Mn₃Fe₂Ni₂ (space group Imm2, #44) was studied in PBEsol+DMFT, where its largest lasting magnetic moment of any d shell in the paramagnetic regime equals 1.274 μ_B, its largest instantaneous d-shell magnetic moment equals 2.414 μ_B and its mass enhancement m*/m equals 2.446.

Co₂Ni₂Cu₃ (space group Imm2, #44) (uniaxially strained by -1.5% along [001], zero transverse strain) was studied in PBEsol+DMFT, where its largest lasting magnetic moment of any d shell in the paramagnetic regime equals 1.278 μ_B, its largest instantaneous d-shell magnetic moment equals 1.709 μ_B and its mass enhancement m*/m equals 3.258.